DFT results

According to PW6B95-D3(BJ)//ωB97X-D3(BJ), the product complex of the gas-phase silylation Sc(Me-amd)Cp2 + Si2H6 → Sc(SiH3)Cp2 + SiH3N(C(CH3)(NCH3))(CH3) (singlet; Me-amd: N,N'-dimethylacetamidinate) (remark: not checked against measurements) has an enthalpy at 298 K relative to the separated reactants of 39.5 kJ/mol.

According to PW6B95-D3(BJ)//ωB97X-D3(BJ), the reactant complex of the gas-phase ligand exchange Sb(N(CH3)2)3 + SiH2Cl2 → Sb(N(CH3)2)2Cl + SiH2ClN(CH3)2 (singlet) (remark: not checked against measurements) has an enthalpy at 298 K relative to the separated reactants of -39.6 kJ/mol.

According to PBE0-D3(BJ)//ωB97X-D3(BJ), the reactant complex of the gas-phase ligand exchange Mo((CH3)3CN)2(N(CH3)2)2 + SiH2Cl2 → MoH((CH3)3CN)2(N(CH3)2) + SiHCl2N(CH3)2 (singlet) (remark: not checked against measurements) has an enthalpy at 298 K relative to the separated reactants of -34.4 kJ/mol.

At the ωB97M-V//ωB97X-D3(BJ) level, the reactant complex of the gas-phase ligand exchange Co(tmeda)Cl2 + Al(C2H5)3 → Co(tmeda)(C2H5)Cl + Al(C2H5)2Cl (quartet; tmeda: tetramethylethylenediamine) (remark: not checked against measurements) shows an enthalpy at 298 K relative to the separated reactants of -82.2 kJ/mol.

According to PW6B95-D3(BJ)//ωB97X-D3(BJ), the reactant complex of the gas-phase ligand exchange Hf(C2H5)F3 + Zn(C2H5)2 → Hf(C2H5)2F2 + Zn(C2H5)F (singlet) (remark: not checked against measurements) has an enthalpy at 298 K relative to the separated reactants of -27.6 kJ/mol.

According to ωB97M-V//ωB97X-D3(BJ), the reactant complex of the gas-phase protolysis Ta(CH3O)Cl4 + CH3OH → Ta(CH3O)2Cl3 + HCl (singlet) (remark: not checked against measurements) has an enthalpy at 298 K relative to the separated reactants of -97.0 kJ/mol.

According to ωB97M-V//ωB97X-D3(BJ), an intermediate in the gas-phase addition of NH3 to CrO2Cl2 to form Cr(NH2O)(OH)Cl2 (singlet, whose only reacting bonds are the old H-N and the new N-O) (remark: not checked against measurements; spin-contaminated) has an enthalpy at 298 K relative to the separated reactants of -5.0 kJ/mol.

According to r2SCAN-D4//ωB97X-D3(BJ), the entrance-channel complex of the gas-phase BBr2NH2 + NH3 → BBr(NH2)2 + HBr protolysis (singlet) (remark: not checked against measurements) has an enthalpy at 298 K relative to the separated reactants of -42.8 kJ/mol.

At the r2SCAN-D4//ωB97X-D3(BJ) level, the product complex of the gas-phase ligand exchange Ru(CH3)Cl3 + Al(CH3)3 → Ru(CH3)2Cl2 + Al(CH3)2Cl (singlet) (remark: not checked against measurements; a ground state's spin is unsure) shows an enthalpy at 298 K relative to the separated reactants of -196.7 kJ/mol.

According to PW6B95-D3(BJ)//ωB97X-D3(BJ), an intermediate of the gas-phase ligand exchange Ru(acac)3 + BH3 → RuH(acac)2 + BH2OC(CH3)(CHC(CH3)(O)) (doublet, with both the old and the new bonds; acac: acetylacetonate) (remark: not checked against measurements) has an enthalpy at 298 K relative to the separated reactants of -76.0 kJ/mol.

According to ωB97M-V//ωB97X-D3(BJ), the product complex of the gas-phase silylation W((CH3)3CN)2(N(CH3)2)2 + SiH4 → W((CH3)3CN)2(N(CH3)2)(SiH3) + HN(CH3)2 (singlet) (remark: not checked against measurements) has an enthalpy at 298 K relative to the separated reactants of 4.5 kJ/mol.

At the PW6B95-D3(BJ)//ωB97X-D3(BJ) level, the product complex of the gas-phase protolysis Co(Me-amd)2 + HI → Co(Me-amd)I + HMe-amd (quartet; HMe-amd: N,N'-dimethylacetamidine, Me-amd: N,N'-dimethylacetamidinate) (remark: not checked against measurements) shows an enthalpy at 298 K relative to the separated reactants of -171.2 kJ/mol.

According to PW6B95-D3(BJ)//ωB97X-D3(BJ), the pre-reaction complex of the gas-phase ligand exchange Mo(CH3)Cl3 + Al(CH3)3 → Mo(CH3)2Cl2 + Al(CH3)2Cl (triplet) (remark: not checked against measurements) has an enthalpy at 298 K relative to the separated reactants of -36.8 kJ/mol.

According to ωB97M-V//ωB97X-D3(BJ), an intermediate on the gas-phase potential energy surface for Pt(CH3)2(CO)2 + Si2H6 → Pt(SiH3)(CH3)(CO)2 + SiH3CH3 (singlet, whose only reacting bonds are the old Pt-C and the new Pt-Si) (remark: not checked against measurements) has an enthalpy at 298 K relative to the separated reactants of -29.6 kJ/mol.

At the r2SCAN-D4//ωB97X-D3(BJ) level, the pre-reaction complex of the gas-phase ligand exchange Ga(CH3)3 + SiCl(CH3)3 → Ga(CH3)2Cl + Si(CH3)4 (singlet) (remark: not checked against measurements) shows an enthalpy at 298 K relative to the separated reactants of -26.6 kJ/mol.

At the PBE0-D3(BJ)//ωB97X-D3(BJ) level, the product complex of the gas-phase protolysis Ti(N(CH3)2)3Cp + HI → Ti(N(CH3)2)3I + CpH (singlet) (remark: not checked against measurements) shows an enthalpy at 298 K relative to the separated reactants of -73.0 kJ/mol.

According to ωB97M-V//ωB97X-D3(BJ), the reactant complex of the gas-phase abstraction Cu(acac)2 + NH2 → Cu(CH3C(O)CHC(CH2)O)(acac) + NH3 (triplet; acac: acetylacetonate) (remark: not checked against measurements) has an enthalpy at 298 K relative to the separated reactants of -16.8 kJ/mol.

According to r2SCAN-D4//ωB97X-D3(BJ), the reactant complex of the gas-phase abstraction Rh(EtCp)(CO)2 + OH → Rh(cyclo[C(CHCH3)CHCHCHCH])(CO)2 + H2O (doublet) (remark: not checked against measurements) has an enthalpy at 298 K relative to the separated reactants of -81.1 kJ/mol.

At the r2SCAN-D4//ωB97X-D3(BJ) level, the pre-reaction complex of the gas-phase ligand exchange MoO2(CH3)Cl + Al(CH3)3 → MoO2(CH3)2 + Al(CH3)2Cl (singlet) (remark: not checked against measurements) shows an enthalpy at 298 K relative to the separated reactants of -80.3 kJ/mol.

According to r2SCAN-D4//ωB97X-D3(BJ), the reactant complex of the gas-phase abstraction Ni(EtCp)2 + CH3 → Ni(cyclo[C(CHCH3)CHCHCHCH])(EtCp) + CH4 (doublet) (remark: not checked against measurements) has an enthalpy at 298 K relative to the separated reactants of -54.8 kJ/mol.

According to ωB97M-V//ωB97X-D3(BJ), the reactant complex of the gas-phase insertion WCl5 + SiHCl → W(SiHCl2)Cl4 (doublet) (remark: not checked against measurements; strong spin-orbit coupling is left out) has an enthalpy at 298 K relative to the separated reactants of -109.9 kJ/mol.

According to PW6B95-D3(BJ)//ωB97X-D3(BJ), the pre-reaction complex of the gas-phase ligand exchange GaH2(CH3) + BH3 → GaH3 + BH2CH3 (singlet) (remark: not checked against measurements) has an enthalpy at 298 K relative to the separated reactants of -152.9 kJ/mol.

At the PW6B95-D3(BJ)//ωB97X-D3(BJ) level, the product complex of the gas-phase ligand exchange Zn(C2H5)2 + Al(N(CH3)2)3 → Zn(N(CH3)2)(C2H5) + Al(N(CH3)2)2(C2H5) (singlet) (remark: not checked against measurements) shows an enthalpy at 298 K relative to the separated reactants of -136.4 kJ/mol.

At the r2SCAN-D4//ωB97X-D3(BJ) level, the Ga(CH3)2F···SiF3CH3 product complex formed by gas-phase ligand exchange between Ga(CH3)3 and SiF4 (singlet) (remark: not checked against measurements) shows an enthalpy at 298 K relative to the separated reactants of -41.4 kJ/mol.